DFT results

fluorinated monoclinic HfO2(-111) surface at a F coverage of 18.3 nm⁻², reaction HfH* + F* + SiH4(g) → HfH2* + SiH3F(g) at a top Hf atom (originally bonded to 6 F; already out on the surface, 6.3 Å from its lattice site), in a rebuilt form of the surface, 1.31 nm² cell by rev-vdW-DF2//r²SCAN+rVV10 (remark: not checked against measurements; includes a rearrangement of the surface; the surface has many rebuilt forms, and lower ones may exist; the surface is metastable, as it has a lower form) → reaction energy of the ligand's uptake 0.89 eV